{"compound": "Be2Ge2AsP3", "space_group": "C2", "system": "(30-1) surface", "method": "r2SCAN+rVV10", "specific surface energy [J/m^2]": 1.26}
{"compound": "La1 Si1 Zn3", "space_group": "I4mm, no. 107", "system": "(101) facet", "method": "DFT (PBEsol)", "specific surface energy [J/m^2]": 1.40}
{"compound": "Ag2 Ga9 Sr3", "space_group": "Immm, no. 71", "system": "(013) facet", "method": "r2SCAN meta-GGA", "specific surface energy [J/m^2]": 0.82}
{"compound": "Li2 Mg10 Sr1", "space_group": "Fmmm, no. 69", "system": "(100) facet", "method": "r2SCAN meta-GGA", "specific surface energy [J/m^2]": 0.67}
{"compound": "Be1 Hg1 P4 Si2", "space_group": "I-4, no. 82", "system": "(100) facet", "method": "r2SCAN meta-GGA", "specific surface energy [J/m^2]": 0.77}
{"compound": "Bi4 Cu3 O14 V2", "space_group": "P-1, no. 2", "system": "(1-11) facet", "method": "r2SCAN+U", "specific surface energy [J/m^2]": 0.73}
{"compound": "Li2Pt3B", "space_group": "P4332", "system": "(211) surface", "method": "r2SCAN meta-GGA", "specific surface energy [J/m^2]": 1.46}
{"compound": "Cu1 Te2 Y1", "space_group": "P2/m, no. 10", "system": "(100) facet", "method": "r2SCAN meta-GGA", "specific surface energy [J/m^2]": 0.12}
{"compound": "La3Bi3O11", "space_group": "Pn-3", "system": "(111) surface", "method": "r2SCAN meta-GGA", "specific surface energy [J/m^2]": 0.41}
{"compound": "Tl2Hg5Te8", "space_group": "I-4m2", "system": "(001) surface", "method": "r2SCAN+rVV10", "specific surface energy [J/m^2]": 0.31}
{"compound": "Ga3 Y1", "space_group": "P6_3/mmc, no. 194", "system": "(10-11) facet", "method": "r2SCAN+rVV10", "remark": "perhaps lowered by a distortion", "specific surface energy [J/m^2]": 1.28}
{"compound": "Cu1 Er4 Pd3", "space_group": "Pmm2, no. 25", "system": "(112) facet", "method": "r2SCAN meta-GGA", "specific surface energy [J/m^2]": 1.29}
{"compound": "B2 Pd13", "space_group": "P-1, no. 2", "system": "(101) facet", "method": "r2SCAN meta-GGA", "specific surface energy [J/m^2]": 1.69}
{"compound": "MnGe2Te4", "space_group": "R-3m", "system": "(0001) surface", "method": "r2SCAN+rVV10", "specific surface energy [J/m^2]": 0.17}
{"compound": "Ta7Ru6B8", "space_group": "P6/m", "system": "(21-31) surface", "method": "r2SCAN meta-GGA", "specific surface energy [J/m^2]": 3.07}
{"compound": "Mg3ZnSe4", "space_group": "Pmn21", "system": "(230) surface", "method": "r2SCAN meta-GGA", "specific surface energy [J/m^2]": 0.46}
{"compound": "half-Heusler ZrPdSn", "system": "(100) facet", "method": "r2SCAN+rVV10", "specific surface energy [J/m^2]": 1.93}
{"compound": "platinum digermanide", "space_group": "Pnnm, no. 58", "system": "(101) facet", "method": "r2SCAN meta-GGA", "specific surface energy [J/m^2]": 0.96}
{"compound": "Ag1 Rb2 Se4 V1", "space_group": "Fddd, no. 70", "system": "(001) facet", "method": "r2SCAN+rVV10", "specific surface energy [J/m^2]": 0.21}
{"compound": "Au1 Cu7", "space_group": "P4/mmm, no. 123", "system": "(112) facet", "method": "r2SCAN+rVV10", "specific surface energy [J/m^2]": 1.73}
{"compound": "As4 Ta5", "space_group": "I4/m, no. 87", "system": "(110) facet", "method": "r2SCAN meta-GGA", "specific surface energy [J/m^2]": 1.04}
{"compound": "Si2 V3", "space_group": "P4/mbm, no. 127", "system": "(221) facet", "method": "DFT (PBEsol)", "specific surface energy [J/m^2]": 2.40}
{"compound": "Cs1 Cu1 Se4", "space_group": "P2_12_12_1, no. 19", "system": "(011) facet", "method": "r2SCAN meta-GGA", "specific surface energy [J/m^2]": 0.16}
{"compound": "Al1 Co14", "space_group": "P4_2/mnm, no. 136", "system": "(100) facet", "method": "r2SCAN meta-GGA", "specific surface energy [J/m^2]": 2.38}